* ordered Si0.875Ge0.125 in P-42m, ε_biaxial = +2.4%, strain plane (001): LDA (remark: doubtful: the result may owe much to the strain of another method's geometry) calculated energy of the lowest unoccupied state relative to the highest occupied state 0.000 eV